DFT (PBEsol) gives the (110) CoNiSi surface (space group Pnma) (film thickness 7.3 Å) a net moment of 0.10 μB/atom.